Computed values

Formula  Symmetry  System  Theory  Remark  Result
InGaZnO4 (IGZO)  #10  Al–O complex (Al(Ga)–O(i)), with its cations ordered, net spin 1 μB at charge -1 and 0 μB at charge -2, in a metastable form at charge -2  r2SCAN meta-GGA  one charge is never the lowest (negative U); the pair isn't bound at some charges; one vibration describes it poorly; such barriers missed their lab check, and real ones can be far lower  classical e⁻ capture barrier (CCD curve crossing, q_initial = -1) 0.30 eV; ΔE_b for e⁻ capture (Marcus), initial charge state -1 0.19 eV; hole capture barrier from Marcus theory (initial charge state -2) 0.01 eV
monoclinic zirconia  #14  Pt incorporated on the Zr sublattice (PtZr), net spin 1 μB at charge -3 and 0 μB at charge -4, in a metastable form at charge -3  DD-r²SCAN  it has rearranged away from the named sites; one charge is never the lowest (negative U); such barriers missed their lab check, and real ones can be far lower  classical e⁻ capture barrier (CCD curve crossing, q_initial = -3) 0.05 eV; ΔE_b for e⁻ capture (Marcus), initial charge state -3 0.06 eV
α-quartz silica  -  C–vacancy complex (CSi–VO), net spin 0 μB at charge +2 and 1 μB at charge +1, in a metastable form at charge +1  r2SCAN meta-GGA  one charge is never the lowest (negative U); an unsure charge correction; such barriers missed their lab check, and real ones can be far lower  height of the crossing point above the initial-state minimum in the configuration coordinate diagram, hole capture at q = +1 0.10 eV; hole capture barrier from Marcus theory (initial charge state +1) 0.17 eV
cubic yttrium oxide  #206  Fe incorporated on the Y sublattice (FeY), on the Y site with 6 O neighbours at a mean 2.28 Å, net spin 4 μB at charge +1 and 5 μB at charge 0  HISS  the host also self-traps holes; such barriers missed their lab check, and real ones can be far lower  height of the crossing point above the initial-state minimum in the configuration coordinate diagram, hole capture at q = 0 0.00 eV; hole capture barrier from Marcus theory (initial charge state 0) 0.01 eV
3C-SiC  F-43m  interstitial Si, net spin 1 μB at charge +1 and 0 μB at charge 0  HISS  one charge is never the lowest (negative U); from an extrapolated curve; such barriers missed their lab check, and real ones can be far lower  height of the crossing point above the initial-state minimum in the configuration coordinate diagram, hole capture at q = 0 1.73 eV
wurtzite gallium nitride  #186  Li–Zn complex (LiGa–ZnGa), net spin 2 μB at charge +1 and 1 μB at charge 0  DD-r²SCAN  the carrier changes its orbital on the way; such barriers missed their lab check, and real ones can be far lower  classical e⁻ capture barrier (CCD curve crossing, q_initial = +1) 0.89 eV; ΔE_b for e⁻ capture (Marcus), initial charge state +1 0.94 eV; hole capture barrier from Marcus theory (initial charge state 0) 0.00 eV
bixbyite indium oxide  #206  Sn–vacancy complex (SnIn–VO), on the In site with 6 O neighbours at a mean 2.19 Å, net spin 0 μB at charge +3 and 1 μB at charge +2  r2SCAN meta-GGA  one charge is never the lowest (negative U); the pair isn't bound at some charges; the host also self-traps holes; such barriers missed their lab check, and real ones can be far lower  height of the crossing point above the initial-state minimum in the configuration coordinate diagram, hole capture at q = +2 0.22 eV
ferroelectric orthorhombic hafnium oxide  -  In incorporated on the Hf sublattice (InHf), net spin 0 μB at charge -1 and 1 μB at charge -2  HISS  one charge is never the lowest (negative U); from an extrapolated curve; such barriers missed their lab check, and real ones can be far lower  classical e⁻ capture barrier (CCD curve crossing, q_initial = -1) 0.26 eV; ΔE_b for e⁻ capture (Marcus), initial charge state -1 0.28 eV
c-silicon  -  B–Ga complex (BSi–GaSi), net spin 0 μB at charge 0 and 1 μB at charge -1  DD-r²SCAN  the spin is unsure; from an extrapolated curve; such barriers missed their lab check, and real ones can be far lower  height of the crossing point above the initial-state minimum in the configuration coordinate diagram, hole capture at q = -1 0.01 eV
HfZrO4  Pc  Y on Zr's site next to interstitial H, net spin 1 μB at charge +1 and 0 μB at charge 0, in a metastable form at charge 0  r2SCAN meta-GGA  the same atoms are lower as another defect; one charge would lose its carrier to a band; from an extrapolated curve; such barriers missed their lab check, and real ones can be far lower  classical e⁻ capture barrier (CCD curve crossing, q_initial = +1) 1.98 eV
anatase titanium dioxide  -  N incorporated on the O sublattice (NO), net spin 2 μB at charge +3 and 1 μB at charge +2, in a metastable form at charge +2  r2SCAN meta-GGA  one charge is never the lowest (negative U); the host also self-traps holes; from an extrapolated curve; such barriers missed their lab check, and real ones can be far lower  height of the crossing point above the initial-state minimum in the configuration coordinate diagram, hole capture at q = +2 0.01 eV
wurtzite ZnO  P63mc  Sn on Zn's site next to interstitial H, net spin 0 μB at charge +3 and 1 μB at charge +2, in a metastable form at charge +3  HSE06 hybrid DFT  one charge is never the lowest (negative U); the pair isn't bound at some charges; one vibration describes it poorly; from an extrapolated curve; such barriers missed their lab check, and real ones can be far lower  classical e⁻ capture barrier (CCD curve crossing, q_initial = +3) 0.01 eV
cubic gallium arsenide  -  Rh at an interstitial site (Rh(i)), net spin 1 μB at charge 0 and 0 μB at charge -1  DD-r²SCAN  one vibration describes it poorly; such barriers missed their lab check, and real ones can be far lower  classical e⁻ capture barrier (CCD curve crossing, q_initial = 0) 0.01 eV; ΔE_b for e⁻ capture (Marcus), initial charge state 0 0.00 eV
zinc-blende gallium phosphide  #216  H at an interstitial site (H(i)), net spin 0 μB at charge +1 and 1 μB at charge 0, in a metastable form at charge +1  HISS  one charge is never the lowest (negative U); from an extrapolated curve; such barriers missed their lab check, and real ones can be far lower  classical e⁻ capture barrier (CCD curve crossing, q_initial = +1) 0.32 eV
wurtzite beryllium oxide  -  vacant Be site (VBe), net spin 1 μB at charge -1 and 0 μB at charge -2  HISS  from an extrapolated curve; such barriers missed their lab check, and real ones can be far lower  height of the crossing point above the initial-state minimum in the configuration coordinate diagram, hole capture at q = -2 0.62 eV
Si2N2O (disilicon dinitride oxide)  #36  Cr incorporated on the Si sublattice (CrSi), net spin 3 μB at charge -1 and 4 μB at charge -2  HISS  such barriers missed their lab check, and real ones can be far lower  classical e⁻ capture barrier (CCD curve crossing, q_initial = -1) 0.25 eV; ΔE_b for e⁻ capture (Marcus), initial charge state -1 0.20 eV